Calculated properties

Mo8Rh4AlNi3 in I4/mmm / HSE06 (remark: doubtful: it includes the strain energy of another functional's geometry) / alloy formation enthalpy from the P4/mmm parent compounds Mo2RhAl and Mo2RhNi 9.549 meV/atom